Computed values

Crystal	Space group	Method	Atomic volume [Å³ per atom]
ordered In0.75Al0.25As	Pmm2	r2SCAN+SOC	26.9